hexagonal Au₅La in P6/mmm | PBEsol | mass density: 15.19 g/cm^3 | mean nearest-neighbour (NN) spacing: 2.850 Å | lattice parameter along the a axis: 5.511 Å | cell parameter along the c axis: 4.669 Å | average La-site bond length (18 nearest neighbors): 3.468 Å
K5AgO2Se in P4/mmm | HSE06 | mass density: 2.667 g/cm^3 | mean nearest-neighbour (NN) spacing: 2.531 Å | lattice parameter along the a axis: 5.276 Å | cell parameter along the c axis: 9.268 Å | average Se-site bond length (12 nearest neighbors): 3.560 Å
triclinic CrZr₃Si₄C₈ in P1 | PBEsol | mass density: 4.620 g/cm^3 | mean nearest-neighbour (NN) spacing: 1.927 Å | lattice parameter along the a axis: 5.892 Å | b lattice parameter: 5.924 Å | cell parameter along the c axis: 6.537 Å | average Cr-site bond length (5 nearest neighbors): 2.103 Å
tetragonal NbLaO₄ in I4₁/amd | HSE06 | mass density: 4.997 g/cm^3 | mean nearest-neighbour (NN) spacing: 1.939 Å | lattice parameter along the a axis: 7.574 Å | cell parameter along the c axis: 6.856 Å | average Nb-site bond length (4 nearest neighbors): 1.837 Å [measured: NbLaO4 (monoclinic, C2/c): density 5.906 g/cm³ (powder, X-ray density, XRD unit cell)]
orthorhombic GaAu₂Ni₃ in Cmmm | r2SCAN | mass density: 13.29 g/cm^3 | mean nearest-neighbour (NN) spacing: 2.527 Å | lattice parameter along the a axis: 4.019 Å | b lattice parameter: 11.73 Å | cell parameter along the c axis: 3.391 Å | average Au-site bond length (12 nearest neighbors): 2.696 Å
tetragonal Sc₅Sb₄S in I4/m | r2SCAN | mass density: 5.169 g/cm^3 | mean nearest-neighbour (NN) spacing: 2.802 Å | lattice parameter along the a axis: 9.081 Å | cell parameter along the c axis: 5.796 Å | average S-site bond length (6 nearest neighbors): 2.785 Å
monoclinic HgIn₄Se₃ in P2/c | r2SCAN | mass density: 7.179 g/cm^3 | mean nearest-neighbour (NN) spacing: 2.916 Å | lattice parameter along the a axis: 7.319 Å | b lattice parameter: 8.434 Å | cell parameter along the c axis: 7.116 Å | angle between the a and c axes of the conventional cell: 109.2 degrees
monoclinic V₂ZnCaO₇ in C2 | HSE06 | mass density: 3.629 g/cm^3 | mean nearest-neighbour (NN) spacing: 1.776 Å | lattice parameter along the a axis: 6.977 Å | b lattice parameter: 8.805 Å | cell parameter along the c axis: 4.858 Å | angle between the a and c axes of the conventional cell: 101.7 degrees
tetragonal FeK₂F₅ in P4/mmm | HSE06 | mass density: 2.653 g/cm^3 | mean nearest-neighbour (NN) spacing: 2.166 Å | lattice parameter along the a axis: 6.054 Å | cell parameter along the c axis: 3.912 Å | average K-site bond length (10 nearest neighbors): 2.932 Å [measured: FeK2F5 (orthorhombic, Pn2_1a, Pna21): density 3.16 g/cm³ (measured density)]
monoclinic SnCdCu₂S₃Se in Cc | r2SCAN | mass density: 4.995 g/cm^3 | mean nearest-neighbour (NN) spacing: 2.347 Å | lattice parameter along the a axis: 11.16 Å | b lattice parameter: 7.978 Å | cell parameter along the c axis: 7.969 Å | angle between the a and c axes of the conventional cell: 90.37 degrees
monoclinic Pt₂SnZrSe₈ in Pm | r2SCAN+rVV10 | mass density: 7.105 g/cm^3 | mean nearest-neighbour (NN) spacing: 2.568 Å
cubic Co₄FeZr in F4̄3m, (001)-plane biaxial strain: -1.2% | PBEsol | mass density: 8.785 g/cm^3 | mean nearest-neighbour (NN) spacing: 2.441 Å | shortest center-to-vertex distance in the Co coordination polyhedron: 2.299 Å | longest center-to-vertex distance in the Co coordination polyhedron: 2.357 Å | strain perpendicular to the (001) plane: 1.264 %
monoclinic Bi₂S₃O₁₀ in C2/c | r2SCAN | mass density: 5.382 g/cm^3 | mean nearest-neighbour (NN) spacing: 1.614 Å | lattice parameter along the a axis: 15.83 Å | b lattice parameter: 7.296 Å | cell parameter along the c axis: 7.921 Å | angle between the a and c axes of the conventional cell: 114.5 degrees
CaPt2ZnGe in P4/nmm | r2SCAN | mass density: 10.23 g/cm^3 | mean nearest-neighbour (NN) spacing: 2.616 Å | lattice parameter along the a axis: 4.131 Å | cell parameter along the c axis: 10.81 Å | average Ge-site bond length (5 nearest neighbors): 2.497 Å
rhombohedral Sr₂PI in R3̄m | HSE06 | mass density: 3.971 g/cm^3 | mean nearest-neighbour (NN) spacing: 3.154 Å | lattice parameter along the a axis: 4.526 Å | cell parameter along the c axis: 23.55 Å | average P-site bond length (6 nearest neighbors): 3.021 Å
tetragonal AlCuMg₂S₄ in I4̄2m | r2SCAN | mass density: 2.720 g/cm^3 | mean nearest-neighbour (NN) spacing: 2.316 Å | lattice parameter along the a axis: 5.472 Å | cell parameter along the c axis: 10.90 Å | average Al-site bond length (4 nearest neighbors): 2.264 Å